Calculated properties

We ran r2SCAN+rVV10 on Sc4As3Se (Cmmm) and found that its elongation of the equilibrium shape is 1.04, its flatness of the equilibrium shape is 1, its mean surface energy of the equilibrium shape is 0.852 J/m², its formation energy of a 5 nm particle is -1.560 eV per atom and its sphericity of the equilibrium shape is 0.81.